Task: estimate the PBEsol result for Sr2SbAsH2 (Pm).
Answer: volume 23.2 Å³/atom

Q: What does PET-OMat-S (machine-learned potential) give for yttrium gallium silicide (Y2GaSi2) (P4/mbm)?
A: The volume is 20.6 Å³/atom.

Task: estimate the r²SCAN-L result for the La-Ni-Ga compound LaNi2Ga (R-3m).
Answer: volume 18.3 Å³/atom

Q: What does LDA give for Hf3S3Se2Te (P3m1) (biaxial ε_∥ = +2.25%, (0001) plane)?
A: The volume is 23.4 Å³/atom.